First-principles data

tetragonal Mg5 S6 Zn1 in P4/mmm, no. 123 / DFT-r2SCAN / formation energy: -1.52 eV/atom
zinkosite (zinc sulfate), +1.6% uniaxial strain along [010], other dimensions held / DFT-PBEsol / energy relative to the unstrained cell: 0.582 meV/atom / uniaxial stress, positive in tension: 1.573 GPa
WCo2Si in Fm-3m / vdW-DF-cx / magnetic moment: 0.19 μB/atom
tetragonal iron in I4/mmm, no. 139, +2% biaxial strain in the (001) plane, other dimensions held / DFT-PBE / theoretical band gap: 0.00 eV [experiment: unstrained Fe (phase not stated): band gap = 0 eV (a metal, no gap)]
tetragonal Co3 Mn2 Ni3 in P-4m2, no. 115 / MACE-MPA-0 (machine-learned potential) / volume: 11.4 Å³/atom
orthorhombic Al2 As1 N1 O8 in P222, no. 16 / PBE+D3 (remark: doubtful) / hole mass (harmonic mean over directions): 5.779 m_e
hexagonal C1 Cr1 Ti1 Zr1 in P-6m2, no. 187 / PET-OMat-S (machine-learned potential) / lowest optical phonon at the zone centre (negative if imaginary): 50.22 cm⁻¹
B2 W0.5Mo0.5 / EAM (force field) (remark: without LO-TO splitting) / highest zone-center phonon: 196 cm-1
trigonal Hg6 S2 Se1 Te3 in P31m, no. 157, -0.75% biaxial strain in the (10-10) plane / Stillinger-Weber (force field) / energy relative to the unstrained cell: 0.721 meV/atom / mean in-plane stress, positive in tension: -0.527 GPa
monoclinic Ir1 Nb3 Si4 in Pm, no. 6 / DFT (LDA) / density of states within about 0.2 eV of the Fermi level: 0.549 states/eV per atom
delafossite copper aluminum oxide in R-3m, no. 166 / DFT-PBE / elastic constant C33: 528.2 GPa / elastic constant C44: 37.95 GPa / Poisson's ratio (Hill average): 0.297 / longitudinal speed of sound in a polycrystal: 7.422 km/s / transverse speed of sound in a polycrystal: 3.990 km/s / elastic Debye temperature: 610.3 K
trigonal C3 Ta2 V1 in P-3m1, no. 164 / MACE-MPA-0 (machine-learned potential) / shear modulus (Hill average): 199.1 GPa / Young's modulus (Hill average): 496.8 GPa / elastic constant C11: 589.7 GPa / elastic constant C12: 183.2 GPa / elastic constant C13: 216.0 GPa / elastic constant C33: 545.1 GPa